Compound	System	Functional	Remark	Result
reaction HCOOH* → HCO* + OH* on Ir(111) precovered with 2.5 Me-amd per nm²	1.61 nm² cell, Me-amd: N,N'-dimethylacetamidinate	optB88-vdW//rev-vdW-DF2	the same calculation in rev-vdW-DF2 missed its lab check on clean surfaces' barriers	forward activation barrier from the adsorbed reactant 0.47 eV; Ea,rev (from separately adsorbed products) 0.25 eV
the reaction Rh(hfac)(CO)2* → Rh(CF3C(O)CC(CF3)O)(CO)2* + H* on Rh(111) precovered with 5.7 CO per nm²	1.57 nm² cell, hfac: hexafluoroacetylacetonate	r2SCAN+rVV10//rev-vdW-DF2	the same calculation in rev-vdW-DF2 missed its lab check on clean surfaces' barriers; the barrier may be too high, as the path starts above the reactants' lowest state; the slab's lower magnetic state isn't used	forward activation barrier from the adsorbed reactant 1.49 eV; saddle-point energy with respect to the gaseous reactant -2.02 eV; ΔΔE_TS (covered − clean, each vs. gas phase) 0.75 eV